Computed values

Compound; Symmetry; Theory; Formation enthalpy [eV per atom]; lab value
K3Cu3Th2S7; Cmcm; LAK; -1.58; -
RbPb2Br5; No. 140; r2SCAN+D3; -1.33; -
KCN (potassium cyanide); No. 59; PET-MAD (a learned potential that was trained on r2SCAN), at its own relaxed structure and not DFT's; -0.39; KCN (Fm-3m): formation enthalpy = -113 kJ/mol, or -0.3904 eV/atom (298 K)
alpha-tin monoxide; No. 129; r2SCAN+rVV10; -1.43; formation enthalpy = -280.7 kJ/mol (298 K)
tetragonal thallium monoselenide; -; optB86b-vdW; -0.27; formation enthalpy = -61.1 kJ/mol (tetragonal, 298 K)
α-strontium phosphate; No. 166; HSE06+D3; -3.14; formation enthalpy = -987.3 kcal/mol (298 K)
CePO4; P21/c; MS2; -3.08; formation enthalpy = -464.6 kcal/mol (monazite)
tetragonal potassium azide; -; r2SCAN0; -0.11; formation enthalpy = -1.4 kJ/mol (298 K)